amorphous SiO2 with 4.1 OH per nm², reaction Ru(chd)(CO)3 → Ru(chd)(CO)2* + CO (Ru(chd)(CO)3 = tricarbonyl(1,3-cyclohexadiene)ruthenium) at a full inhibitor layer of acetic acid (bound by AcOH + OH* → C2H3O2* + H2O; 3.4 per nm²), less one molecule per cell,, 1.45 nm² cell, gas at 10 Pa | transition-state theory on HSE06-D3(BJ)//r2SCAN+rVV10 (remark: not checked against measurements; one patch of a glass that a learned potential made; the slab has a lower form; with estimated vibrations) | log₁₀ of the net reaction rate per surface site (s⁻¹) at 150 °C, side reactions ignored: -11.5 | log₁₀ of the net reaction rate per surface site (s⁻¹) at 250 °C, side reactions ignored: -9.3 | log₁₀ of the net reaction rate per surface site (s⁻¹) at 350 °C, side reactions ignored: -7.8
amorphous Si3N4 surface with 4.3 NH2 nm⁻² and 4.3 NH nm⁻², reaction C2H7ClNSi* + H* → C2H8ClNSi at a full inhibitor layer of dichlorodimethylsilane (bound by SiMe2Cl2 + H* → SiC2H6Cl* + HCl; 2.6 per nm²), supercell area of 1.16 nm² | transition-state theory on ωB97M-V//r2SCAN+rVV10 (remark: r2SCAN+rVV10 missed its lab check on layers' densities and losses; its edge-sharing tetrahedra may be unusually reactive; one patch of a glass that a learned potential made; the adsorbed product is no minimum; the loss may only thin the layer; the products lie above the transition state; the slab has a lower form) | log₁₀ of the net reaction rate per surface site (s⁻¹) at 150 °C, side reactions ignored: -24.4 | log₁₀ of the net reaction rate per surface site (s⁻¹) at 250 °C, side reactions ignored: -16.1 | log₁₀ of the net reaction rate per surface site (s⁻¹) at 350 °C, side reactions ignored: -10.4 | log₁₀ of the net reaction rate per surface site (s⁻¹) at 450 °C, side reactions ignored: -6.4